Calculated properties

crystal, space group, functional, calculated band gap [eV]
Na2IrTeO6, R3, HSE06 hybrid DFT, 1.82